Simulation summary

According to r²SCAN+D3(BJ), Ti3VS3Se5 in P3m1 (+1.5% uniaxial strain along [1-100]) has a density of states within about 0.4 eV of the Fermi energy of 0.359 states/eV per atom, a degree of spin polarisation around EF of 11.35 % and a largest on-site spin moment of 1.188 μB.
According to GW (G0W0 from HSE06), C2Cl4N3P in Cmcm, no. 63 (at a pressure of 8 GPa) has a computed smallest direct gap of 5.641 eV.
At the hybrid DFT (HSE06) level, rubidium dibromoiodide in R-3m, no. 166 (+2.4% strain along [0001], no Poisson relaxation) shows a computed E_gap of 3.01 eV.
At the DFT (PBEsol) level, the Hf-Sn compound Hf2Sn in I4/mmm, no. 139 (biaxially strained by -1.5% in the (001) plane) shows an atomic volume of 20.8 Å3/atom.
At the DFT (r2SCAN) level, the Ni-Pt-Al compound Ni4PtAl5 in P4/mmm, no. 123 shows an atomic volume of 12.3 Å3/atom.
At the DFT (r2SCAN) level, ZrTi2Si2 (zirconium titanium silicide) in P4/mbm, no. 127 shows a cell length a of 6.934 Å, a unit-cell edge length c of 3.391 Å, a density of 4.954 g/cm³, a mean nearest-neighbor separation of 2.565 Å, a shortest Zr–neighbor distance in the first coordination shell of 2.751 Å and a maximum distance from Zr to its first-shell neighbors of 3.391 Å.
At the DFT (PBEsol) level, the Mn-Ni-Cu compound MnNi5Cu2 in I4/mmm, no. 139 (at a pressure of 12 GPa) shows a density of states within about 0.2 eV of the Fermi energy of 1.155 states/eV per atom, a degree of spin polarisation around EF of 1.72 % and a largest on-site spin moment of 2.647 μB.
According to DFT-LDA, TiTaFeNi in F-43m has a density of states within about 0.2 eV of the Fermi energy of 1.081 states/eV per atom, a mean magnitude of the group velocity on the Fermi surface of 3.081 10⁵ m/s and a largest on-site spin moment of 0.000 μB.
At the PET-OMat-S (machine-learned potential) level, the Ir-Co-Pd-Al compound Ir2Co2PdAl5 in C2/m, no. 12 (remark: without LO-TO splitting) shows a highest Γ-point phonon frequency of 355 cm-1.
At the PET-MAD-S 1.6 (machine-learned potential) level, Cd3PbTe4 (cadmium lead telluride) in Pm-3m, no. 221 (remark: without LO-TO splitting) shows a highest Γ-point phonon frequency of 110 cm-1.
At the PET-OMat-S+D3(BJ) (machine-learned potential) level, Hf4Pd4TlInSb2 in I-4, no. 82 (remark: without LO-TO splitting) shows a highest Γ-point phonon frequency of 203 cm-1.
According to PET-OMat-S (machine-learned potential), NbCo3Si5 in I-4m2 has an atomic volume of 13.7 Å3/atom.